Crystal, Case, Functional, Be–Ge distance to the 4 nearest Ge neighbors [Å], Longitudinal force constant Φ_L(Be–Ge) for the 4 Ge atoms nearest to Be [eV/Å²]
zinc-blende GeSi, "Be replacing Si, ordered cell, defect charge -2", HSE06, 2.24, 5.6